MgZnS2(010) in Pmc21, thickness t = 20.3 Å / HSE06 / average nearest-neighbor distance: 2.363 angstrom / slab thickness d between the centres of the outermost atoms: 18.41 angstrom / shortest interatomic distance: 2.329 angstrom
MgTaIr2 in P4/mmm, (110) surface, 6.3 Å film / r2SCAN / average nearest-neighbor distance: 2.673 angstrom / slab thickness d between the centres of the outermost atoms: 4.774 angstrom / shortest interatomic distance: 2.582 angstrom
Ti4FeNi, (110) slab, about 8 Å thick, with copper in place of the outermost iron / PBEsol / average nearest-neighbor distance: 2.459 angstrom / thickness t measured between outermost atomic centres: 6.392 angstrom / distance from a substituent to the closest unsubstituted atom of the slab: 2.539 angstrom
TlMnCl3 in Pnma, (001) surface, 7.2 Å film / HSE06 / average nearest-neighbor distance: 2.603 angstrom / slab thickness d between the centres of the outermost atoms: 5.956 angstrom / shortest interatomic distance: 2.438 angstrom
Rb2TiBr4I2(010) in C2/m, thickness t = 3.7 Å / HSE06 / average nearest-neighbor distance: 2.787 angstrom / slab thickness d between the centres of the outermost atoms: 3.545 angstrom / shortest interatomic distance: 2.506 angstrom
Ti8Al(001) in I4/mmm, thickness t = 7.9 Å / r2SCAN / average nearest-neighbor distance: 2.744 angstrom / slab thickness d between the centres of the outermost atoms: 5.988 angstrom / shortest interatomic distance: 2.729 angstrom
CaMg2P2O8(10-11) in P-3, thickness t = 3.8 Å / HSE06 / average nearest-neighbor distance: 1.673 angstrom / slab thickness d between the centres of the outermost atoms: 2.050 angstrom / shortest interatomic distance: 1.517 angstrom
Y4ScAg5(101) in P4/mmm, thickness t = 10.3 Å / r2SCAN / average nearest-neighbor distance: 3.006 angstrom / slab thickness d between the centres of the outermost atoms: 9.621 angstrom / shortest interatomic distance: 2.881 angstrom
Hf2TaIr(110) in P4/mmm, thickness t = 6.9 Å / r2SCAN / average nearest-neighbor distance: 2.761 angstrom / slab thickness d between the centres of the outermost atoms: 4.697 angstrom / shortest interatomic distance: 2.656 angstrom
YZr2Ga(001) in Cmcm, thickness t = 8.3 Å / r2SCAN / average nearest-neighbor distance: 2.902 angstrom / slab thickness d between the centres of the outermost atoms: 6.316 angstrom / shortest interatomic distance: 2.827 angstrom
Fe3PtNi2, (110) film, about 7 Å thick (on the ordered crystal's own axes), with Ru for the outermost Fe / PBEsol / average nearest-neighbor distance: 2.448 angstrom / thickness t measured between outermost atomic centres: 5.715 angstrom / distance from a substituent to the closest unsubstituted atom of the slab: 2.460 angstrom
YPo(001) in Fm-3m, thickness t = 6.2 Å / r2SCAN / average nearest-neighbor distance: 3.159 angstrom / slab thickness d between the centres of the outermost atoms: 4.038 angstrom / shortest interatomic distance: 3.159 angstrom
NbVMn2(110) in P4/mmm, thickness t = 4.1 Å / PBEsol (remark: doubtful) / average nearest-neighbor distance: 2.335 angstrom / slab thickness d between the centres of the outermost atoms: 2.312 angstrom / shortest interatomic distance: 2.280 angstrom
Nd2O2S(11-20) in P-3m1, thickness t = 3.9 Å / PBEsol / average nearest-neighbor distance: 2.274 angstrom / slab thickness d between the centres of the outermost atoms: 2.036 angstrom / shortest interatomic distance: 2.142 angstrom
LaCuCoP2(100) in I-4m2, thickness t = 3.9 Å / PBEsol / average nearest-neighbor distance: 2.307 angstrom / slab thickness d between the centres of the outermost atoms: 4.795 angstrom / shortest interatomic distance: 2.147 angstrom
CaNbB4 in P6/mmm, (11-20) surface, 9.3 Å film / r2SCAN / average nearest-neighbor distance: 2.015 angstrom / slab thickness d between the centres of the outermost atoms: 8.886 angstrom / shortest interatomic distance: 1.669 angstrom